r2SCAN run on Nd3GeS2 (Immm) finished: width of the hyperbolic range of photon energy = 0.00 eV, chroma C* = 2, lightness L* = 63, redness a* = 2, yellowness b* = 0.0, least plasma energy over polarisations = 3.74 eV
r2SCAN run on Sn2InSb (R3m) finished: density = 5.56 g/cm³, energy above competing phases = 25 meV/atom, cohesive energy = 2.97 eV/atom, states at Fermi level = 0.00 per eV per atom
r2SCAN run on ordered Ba0.5Ca0.5Au2(11-24) slab (P6/mmm) finished: surface energy = 0.7 J/m2
r2SCAN, with independent particles run on InIr6HfB (P4/nmm) finished: film's extinction coefficient k at 193 nm = 2.13, film's refractive index n at 193 nm = 1.95, thickness for an optical density of 3 at 193 nm = 50 nm
Meep, on r2SCAN with the gap of G0W0@r2SCAN run on Ta2NbN5 (Cmcm), gap: G0W0, wavelength: 248, period: 100, width: 30, height: 150 finished: wire-grid extinction ratio at 248 nm = 43.1 dB, wire-grid transmittance at 248 nm = 41 %
r2SCAN run on Si4C3(110) slab (I2_13) finished: ionization potential = 4.8 eV
G0W0@r2SCAN run on VTiO3 (R-3), start: r²SCAN finished: band gap by G0W0 from r2SCAN = 0.89 eV, least direct gap within one spin by G0W0 from r2SCAN = 1.11 eV, splitting of the conduction edge between the spins by G0W0 from r2SCAN = 0.00 eV, splitting of the valence edge between the spins by G0W0 from r2SCAN = 0.00 eV
r2SCAN+U run on Mg2FeNb2O8 (C2/c) (remark: the magnetic order is undecided) finished: magnetic moment = 0.3 μB/atom
r2SCAN run on Cu2Y7P3S5(10-15) slab (P3m1) finished: surface energy = 0.7 J/m2
r2SCAN run on LaNiRuP2 (I-4m2), (116) surface finished: work function = 3.6 eV
Boltzmann equation in r2SCAN run on Al4Si3O12 (C2/m), temperature: 300 finished: mean lattice thermal conductivity at 300 K by the Boltzmann equation in r2SCAN = 29.59 W/(m K), lattice thermal conductivity in r2SCAN at 300 K in the worst direction = 17.7 W/(m K), ratio of the best direction's lattice thermal conductivity to the worst's at 300 K by the Boltzmann equation in r2SCAN = 2.75, mean width of the phonons, as a share of their frequency, at 300 K by the Boltzmann equation in r2SCAN = 0.74 %, share of the lattice thermal conductivity that is tunnelling between modes at 300 K by the Boltzmann equation in r2SCAN = 2.34 %
r2SCAN+U run on TiAlSiO5 (Pnma) finished: volume = 12 Å³/atom